Calculations on Be2Zn2STe3 in R3m (+2.25% shear strain between [11-20] and [0001]) with SCAN+rVV10 yield a theoretical lowest direct bandgap of 1.039 eV. With LDA, we obtain for Pb3Ca in Pm-3m, cubic an E_f of -0.41 eV per atom.